Simulation summary

rock-salt MgO co-substituted on the Mg site by 1 Sc and 1 Li in 16 formula units, zero-stress geometry in I4/mmm, lowest-energy atomic arrangement found, axes chosen so that a_pc ≤ b_pc ≤ c_pc
functional: PBEsol on r2SCAN+rVV10 geometries
remark: not checked against measurements
average Born effective charge of Sc along the a axis: 3.52 e
bb component of the Born effective charge tensor averaged over Sc sites: 3.52 e
mean cc component of the Born effective charge tensor of Sc: 3.51 e
average Born effective charge of O along the a axis: -2.02 e
bb component of the Born effective charge tensor averaged over O sites: -2.02 e
mean cc component of the Born effective charge tensor of O: -2.02 e